HSE run on La2Sc4Bi2S (space group Cm) (remark: doubtful: it includes the strain energy of another functional's geometry) finished: formation energy per atom = -0.86 eV atom⁻¹
HSE run on RbK4CuSb2 (space group R-3m) finished: formation energy per atom = -0.44 eV atom⁻¹